Calculated properties

According to r2SCAN+rVV10, CsAgHfTe₃ (P2₁/m, No. 11) has a ΔE_f of -0.93 eV per atom.
According to r2SCAN with HSE06 band edges, a Si antisite on the Be site (Si_Be) in Be₂GeSiP₄ (I-4, No. 82) (under growth conditions most conducive to the defect, on the 2a site at (0, 0, 0)) (remark: further charges may be stable) has an energy of defect formation with the Fermi level at the gap centre of 0.56 eV.
According to r2SCAN, WMoO₄ (P-1, No. 2) has an abs(m_spin) on Mo (SOC) of 0.49 μ_B.
At the r2SCAN with HSE06 band edges level, a vacant Ga site (Va_Ga) in luzonite-type InGa₃P₄ (remark: further charges may be stable) shows a ZPL position for hole capture by a center of charge 0 of 1.07 eV, a relaxation energy E_rel (hole capture, initial charge 0) of 0.38 eV, a mean phonon energy of the q → q + 1 hole-capture transition with q = 0 of 19 meV, a lower bound on the Huang–Rhys factor S for hole capture in charge state 0 of 19.8, a classical hole capture barrier from the configuration coordinate diagram (initial charge 0) of 0.31 eV and a luminescence peak if a centre of charge 0 captures a hole radiatively of 0.69 eV.
At the HSE06 level, C₄H₁₆I₄N₂O₂Pb(100) (P2₁/c, No. 14) (outermost layer OH, subsurface H, H and H, from the bulk band edges) shows a CBM depth below vacuum of 3.30 eV.
At the r2SCAN level, the (10-11) surface of Au5Sn (R32) (ending in Au over Au and Au) shows a work function Φ of 5.11 eV.
At the r2SCAN level, tetragonal Heusler Rh₂MnSb(112) (outermost layer Rh₂MnSb, subsurface Rh₂MnSb) shows a m_loc of the uppermost Mn sites of 4.22 μ_B.
At the HSE06 level, Cl on O's site in Ge2SiO6 (C2/c) (site 8f at 0.25 0.05 0.71) shows a (−/+) charge transition level above the VBM of 3.90 eV and a (−/+) charge transition level below the CBM of 2.00 eV.
At the r2SCAN+U+rVV10 level, Cr3SeBr7 (P3m1) shows a ΔE_hull of 12 meV per atom and a crystal density of 4.71 g/cm³.
According to r2SCAN with HSE06 band edges, CaY₂ZrO₆ (R3, No. 146) has a p-type pinning level above the valence band edge of 2.23 eV and an n-type doping limit (E_CBM − E_F) of 1.32 eV.
At the HSE06 level, a vacancy of Be next to interstitial H in wurtzite BeO (P63mc) shows a total magnetisation (charge state +1) of 2 μ_B, a total magnetisation (charge state 0) of 1 μ_B, a total magnetisation (charge state -1) of 0 μ_B and a total magnetisation (charge state -3) of 0 μ_B.
At the r2SCAN+rVV10 level, Pb₃SnTe₄ (Pm-3m, No. 221) shows a calculated band gap E_g of 0.20 eV.
According to r2SCAN with HSE06 band edges, Si on S's site in tetragonal SiS2 (I-42d) (remark: further charges may be stable) has a (2−/−) charge transition level above the VBM of 4.02 eV and a (2−/−) charge transition level below the CBM of 0.18 eV.
At the HSE06 level, a substitutional Al impurity at the Zn site (Al_Zn) in MgCdZn₂Se₄ (I-42m, No. 121) shows a (0/+) charge transition level above the VBM of 2.40 eV and a (0/+) charge transition level below the CBM of 0.03 eV.
At the r2SCAN level, Li₂AuSn₂(101) (I4₁/amd, No. 141) (outermost layer Sn, subsurface Li) shows a surface energy per unit area of 0.81 J m-2.
At the r2SCAN+rVV10 with HSE06 band edges level, a substitutional In impurity at the Cd site (In_Cd) in CaAl2Si2-type BaCd₂As₂ (at the chemical potential limit most favorable to the defect) shows an energy of defect formation with the Fermi level at the gap centre of 0.17 eV.